Computed values

amorphous form of InGaZnO₄, In atom (neighbours O at 2.11, 2.12, 2.13 and 2.27 Å; nearest metal Zn at 3.04 Å; 2.05 Å from the defect) with the most spin in its sphere at an O vacancy (charge +1; the missing O was bonded to 1 In and 3 Zn; nearest metals Zn at 2.0 Å, In at 2.1 Å, Zn at 2.2 Å, Zn at 2.5 Å and Zn at 3.4 Å)
functional: HSE06 on r2SCAN geometries
remark: a learned potential made the glass; it may ionize in a larger cell; this form is never the stable one in HSE06
Ns↑ − Ns↓ in the atom's PAW sphere: 0.107 electrons
on-site p spin magnetisation within the PAW radius: 0.052 electrons
on-site d spin population (PAW sphere): 0.008 electrons

OH-terminated α-quartz SiO₂(0001) (9.7 geminal silanols/nm²), etch step (*O)SiF3 + HCl(g) → *OH + SiClF3(g) (HCl breaking the last Si-O back bond; once the site has reacted with 1 HF), 1.44 nm² surface cell
functional: transition-state theory on HSE06-D3(BJ)//r2SCAN+rVV10
remark: r2SCAN+rVV10 missed its lab check on barriers
base-10 logarithm of the forward rate per unoccupied site in s⁻¹, from the gas at 1 Torr, 25 °C: -22.7
base-10 logarithm of the forward rate per unoccupied site in s⁻¹, from the gas at 1 Torr, 250 °C: -12.1
base-10 logarithm of the forward rate per unoccupied site in s⁻¹, from the gas at 1 Torr, 600 °C: -6.4
log10 of the first-order rate constant in s⁻¹ for reaction of the adsorbed reactant at 25 °C: -16.9
log10 of the first-order rate constant in s⁻¹ for reaction of the adsorbed reactant at 250 °C: -4.5
log10 of the first-order rate constant in s⁻¹ for reaction of the adsorbed reactant at 600 °C: 2.1